clean anatase TiO2(101) surface, surface Ti atom (bonded to 5 O, and to O of the adsorbate; 0.7 Å below the adsorbate-free surface's top heavy atom) beside intact adsorbed H2O2, coverage 0.86 per nm² by PBEsol ΔSCF on r²SCAN+rVV10 geometries (remark: its calibration, in a metal, may not carry over; less sure for a transition metal in a compound) -> Ti 2p3/2 binding energy (referenced to the vacuum level of the adsorbate-free surface, calibrated to one measured line) 462.99 eV
baddeleyite-type HfO2, Sn_Hf-Sr_Hf complex, charge -1, spin 1/2, about C1 symmetry, nucleus: Hf with 7 O at 2.04 to 2.21 Å, 2.17 Å from the atom with the most spin by hybrid DFT (HSE06) (remark: this charge is never the stable one) -> Voronoi spin population of the atom -0.006 electrons, site-projected net spin of p character (PAW sphere) -0.001 electrons, d-orbital spin population in the atom's PAW sphere -0.005 electrons
reaction (CH3)2NNH2* → N(CH3)2* + NH2* on Ir(111) precovered with 1.9 hfac per nm², 1.61 nm² cell, hfac: hexafluoroacetylacetonate by harmonic transition-state theory on RPBE//rev-vdW-DF2 (remark: any barrier to entering the layer is left out; may be too fast, as any rise to the separated fragments isn't counted) -> log₁₀ of the reaction probability per gas-surface collision at 300 °C, without blocking by the layer -4.9
Re (P6_3/mmc), In_Re defect by optB86b-vdW on r²SCAN geometries (remark: not checked against measurements) -> In defect formation energy (reference: elemental bulk In) 1.73 eV